First-principles data

CaZnPCl (space group P63mc) by r2SCAN+rVV10 => static dielectric constant κ 10
orthorhombic K$_2$PdP$_2$ (potassium palladium phosphide) (space group Cmcm, orthorhombic) by r2SCAN+rVV10 => static dielectric constant κ 11
beta-stannous tungstate by r2SCAN+rVV10 => static dielectric constant κ 15
BaZn(BO3)F (space group P-6) by r²SCAN => static dielectric constant κ 10
monoclinic Ba$_2$Bi$_2$O$_2$Se$_3$ (space group C2/m, monoclinic) by r²SCAN => static dielectric constant κ 48
tetragonal CsKLiGaF$_6$ (space group P4/nmm, tetragonal) by r²SCAN => static dielectric constant κ 8
orthorhombic PaO(IO$_4$) (space group Pna2$_1$, orthorhombic) by PBEsol => static dielectric constant κ 40
KNa2B3O6 (space group P1) by r²SCAN => static dielectric constant κ 7
CsLaO2 (space group P63/mmc) by HSE06 => static dielectric constant κ 21
trigonal CuScTe$_2$ (copper scandium telluride) (space group P3m1, trigonal) by r²SCAN => static dielectric constant κ 23
layered perovskite K$_2$MgF$_4$ by r²SCAN => static dielectric constant κ 6
monoclinic Te$_3$SeO$_8$ (space group P2$_1$, monoclinic) by r2SCAN+rVV10 => static dielectric constant κ 22
CuInSi2As4 (space group I-4) by r2SCAN+rVV10 => static dielectric constant κ 15
monoclinic NaMgBO$_3$ (space group C2/c, monoclinic) by r2SCAN+rVV10 => static dielectric constant κ 8
NaAgSe (space group P4/nmm) by r²SCAN => static dielectric constant κ 20
orthorhombic TlAuSe (thallium gold selenide) (space group Cmcm, orthorhombic) by r2SCAN+rVV10 => static dielectric constant κ 22
Li2TiF6 (space group P42/mnm) by r²SCAN => static dielectric constant κ 8
triclinic KPS (K$_2$S$_2$O$_8$) (space group P$\bar{1}$, triclinic) by HSE06 => static dielectric constant κ 5
monoclinic KBiO$_2$ (potassium bismuth oxide) (space group C2/c, monoclinic) by r²SCAN => static dielectric constant κ 12
YBr4O(ClO2) (space group P-1) by r2SCAN+rVV10 => static dielectric constant κ 12
orthorhombic Ba$_5$Ga$_2$Se$_8$ (barium gallium selenide) (space group Cmce, orthorhombic) by r2SCAN+rVV10 => static dielectric constant κ 15
Bi2SiO5 (space group Cmc21) by r²SCAN => static dielectric constant κ 35; vs experiment: static permittivity 30 (orthorhombic)
monoclinic YTiNbO$_6$ (yttrium titanium niobium oxide) (space group P2$_1$/c, monoclinic) by r²SCAN => static dielectric constant κ 57; vs experiment: YTiNbO6 (euxenite, Pbcn): static permittivity 19 (ceramic, at microwave frequency)
orthorhombic CsLuSn$_2$O$_6$ (cesium lutetium tin oxide) (space group Cmcm, orthorhombic) by r²SCAN => static dielectric constant κ 8
wurtzite zinc(II) selenide (space group P6$_3$mc, hexagonal) by r²SCAN => static dielectric constant κ 9; vs experiment: ZnSe (cubic, F-43m): static permittivity 9.1 (300 K)
Mg3B2C4N4 (space group C2/m) by r2SCAN+rVV10 => static dielectric constant κ 14
rhombohedral NaNbWO$_6$ (sodium niobium tungsten oxide) (space group R3, rhombohedral) by r²SCAN => static dielectric constant κ 41
cotunnite-type lead(II) bromide (space group Pnma, orthorhombic) by r2SCAN+rVV10 => static dielectric constant κ 32; vs experiment: static permittivity 42.94 (radio-frequency, at wavelength 122.3 (unit not stated))
monoclinic barium tellurite (BaTeO$_3$) (space group P2$_1$/m, monoclinic) by r2SCAN+rVV10 => static dielectric constant κ 12; vs experiment: BaTeO3 (phase not stated): static permittivity 10 (ceramic, microwave frequency)
rhombohedral Li$_2$HfWO$_6$ (lithium hafnium tungsten oxide) (space group R3, rhombohedral) by r²SCAN => static dielectric constant κ 36
monoclinic Ta$_2$O$_3$BrCl$_3$ (space group Cm, monoclinic) by r2SCAN+D4 => static dielectric constant κ 24
gamma-tellurium dioxide by r²SCAN => static dielectric constant κ 15; vs experiment: TeO2 (P41212): static permittivity 23.4 (single crystal, 298 K)